B2 RuGa (Pm-3m) | RPBE (remark: not checked against measurements) | ρ₀λ product (constant mean free path approximation): 5.90 ×10⁻¹⁶ Ω m²
the aqueous cleavage of the Si-Si bond of SiH2(OH)-SiH2SiH3 (a cluster model of silicon) by water, 3 further explicit waters, in pure water, direct path with no adduct | r2SCAN-D4/SMD//B3LYP-D4 (remark: this method missed its lab check; the change with temperature is unreliable) | log10(k_Eyring/s⁻¹) per bond at 80 °C in pure water: -1.6 | log10(k_Eyring/s⁻¹) per bond at 160 °C in pure water: -0.4
Si vacancy near the SiO2/Si(110) interface, site bonded to 1 O + 3 Si, 1.0 Å into Si from interface 1 | TASK (remark: one site in one model; includes a wider rearrangement of the stack; not converged with the cell's size; the same calculation in HSE06 missed its lab check) | effective Hubbard correlation energy U of the defect at charge +1: 0.29 eV
Sc(N(CH3)2)2 adsorbed on Al/Sc-terminated Al3Sc(111) | rev-vdW-DF2 | d(C–H) in the adsorbate: 1.14 angstrom
cleavage of the Si-Cl bond in SiCl2(OH)-Cl by aqueous F⁻, plus 3 explicit H2O, etchant conc. 1 M, proceeding associatively on a path other than the lowest found | LC-ωPBE-D3(BJ)/SMD//B3LYP-D4 (remark: this method missed its lab check) | free energy of activation ΔG_act (25 °C, max. rise from reactants or any prior minimum): 47.7 kJ/mol
aqueous cleavage of the Ge-Ge bond of GeH2(GeH3)-GeH3 (a cluster model of germanium) by HF with acetic acid, with 3 extra waters treated explicitly, 1 mol L⁻¹ preassembled etchant, direct pathway involving no adduct | ωB97M-V/C-PCM//B3LYP-D4 (remark: this method missed its lab check; the change with temperature is unreliable; ωB97M-V's barriers for Ge and SiGe are far above those from measured etch rates) | per-bond log10 TST rate (rate in s⁻¹) for 1 M preassociated etchant at T = 80 °C: -13.9
AlCl2I adsorbed on the Al/Rh-terminated RhAl(110) surface | r2SCAN+rVV10//rev-vdW-DF2 (remark: the same calculation in rev-vdW-DF2 missed its lab check; a pose with a barely broken bond is lower; some starts fell apart, so it may be short-lived) | surface binding energy of the adsorbate, Eb (negative if bound): -2.66 eV | formation energy w.r.t. Al(s) + HCl(g) + HI(g) + H2(g): -5.68 eV
the gas-phase silylation ZrCl4 + SiH4 → Zr(SiH3)Cl3 + HCl | transition-state theory with Eckart tunneling on PBE0-D3(BJ)//ωB97X-D3(BJ) (remark: not checked against measurements) | base-10 logarithm of the limiting high-pressure rate constant k∞ in cm³ molecule⁻¹ s⁻¹ at 100 °C: -37.4 | base-10 logarithm of the limiting high-pressure rate constant k∞ in cm³ molecule⁻¹ s⁻¹ at 200 °C: -32.0 | base-10 logarithm of the limiting high-pressure rate constant k∞ in cm³ molecule⁻¹ s⁻¹ at 300 °C: -28.4 | base-10 logarithm of the limiting high-pressure rate constant k∞ in cm³ molecule⁻¹ s⁻¹ at 400 °C: -25.9